| Compound | Space group | Case | Functional | Theoretical band gap E_g [eV] | observed |
|---|---|---|---|---|---|
| AlRh6Si4 | P-6m2 | - | HSE | 0.00 | - |
| InSe | C2/m | +1.5% biaxial strain in the (100) plane, other dimensions held | DSH | 2.03 | unstrained InSe (γ, R3m): band gap 1.26 eV (single crystal, 300 K, direct) |
| Be2Si2PBi3 | C2 | - | r²SCAN | 0.51 | - |
| BrCl3In2Se | Fmm2 | - | HSE | 2.40 | - |